Simulation summary

[DFT (r2SCAN)] substitutional Ru on Al sites at the Al3Sc(111)/TaN(0001) interface (WC-type TaN, N-terminated), ground-state solute site, one solute per 0.87 nm² of interface, lattice-matched at 1:4 surface cells with a 0° twist, TaN strained by -1.6% and -1.6% (remark: an idealized interface, with no sites tried inside the TaN): shortest Ru-Sc distance from the solute = 2.73 Å, shortest Ru-Al distance from the solute = 2.74 Å, net Bader charge of the Ru solute = -2.51 e, Voronoi volume of the Ru solute = 15.8 Å3
[r²SCAN+rVV10 on rescaled rev-vdW-DF2 geometries] N ingress at the Al-terminated (100) face of NiAl, 1.5 N/nm², most stable site at depth ≤ 2.15 Å → most stable site at 2.15–4.3 Å depth (remark: not checked against measurements; run without spin, though it may be magnetic): overall classical barrier height (ZPE excluded) = 1.04 eV
[hybrid DFT (HSE06)] an O vacancy with added 2 H near the interface of amorphous SiO2 on β-Ga2O3(-201), 1.0 Å into the β-Ga2O3 from interface 1 (remark: one site in one model; a metastable level; the passivant doesn't stay bonded at the defect; includes a wider rearrangement of the stack; its depth differs with its charge; this method missed its lab check): (+3/+2) charge transition level above the VBM of β-Ga2O3 = 1.11 eV
[r²SCAN molecular dynamics] Si(110), with one H on each top Si atom, then modified (H replaced by F: 4.8 per nm²), recoil ejection of SiF from the surface, kick along the outward normal to the group SiF as a whole, which has 3 Si-Si bonds to the surface and whose Si lies 1.29 Å below the highest atom, 1.25 nm² cell at 0 K, one trajectory after a recoil of 9.502 eV: potential energy change at 101.49 fs = 7.24 eV